Simulation summary

rev-vdW-DF2 with HSE06 band edges run on 2H-MoSe2 [P63/mmc], Nb on Mo's site, with the pure elements as reservoirs (remark: not checked against measurements) finished: defect formation energy at mid-gap = -0.97 eV, most stable charge state with the Fermi level at midgap = -1 e
DFT-r2SCAN run on ZrO2:Sn (polar orthorhombic, Pca2_1) with Sn on 3.12% of cation sites and 1.56% of O sites vacant, the vacancies uncompensated, unstressed, disorder represented by a single Zr31SnO63 quasirandom cell (remark: not checked against measurements) finished: computed VBM–CBM gap (counting any defect levels) = 2.92 eV